Computed values

compound, space group, theory, density of states within about 0.4 eV of the Fermi level [states/eV per atom]
Sc2Pd2Ge3, "Cmcm, orthorhombic", HSEsol, 0.360
Ca4AgAu3Pb8, "I-42m, tetragonal", LDA, 0.471